{"formula": "amorphous InGaZnO4 (a-InGaZnO4)", "case": "O atom (bonded to 2 In and 1 Ga; 3.55 Å from the defect) at an O vacancy holding one H (charge -1; as H on metal; the missing O was bonded to 2 In and 2 Zn; nearest metals In at 2.0 Å, Zn at 2.0 Å, In at 2.5 Å, Zn at 2.8 Å and Ga at 3.6 Å)", "xc": "r²SCAN", "remark": "not checked against measurements; a learned potential made the glass; it may ionize in a larger cell; metals trap two of the electrons, and in HSE06 such forms are almost never as stable as charge +1; without the cell's charged background, about 0.2 eV higher per unit of positive charge; with the core hole its sign may differ", "initial-state O 1s core-level binding energy shift relative to the O average in the defect-free film [eV]": 0.26, "initial-state oxygen 1s core-electron binding energy minus that of the same atom without the defect [eV]": 0.06}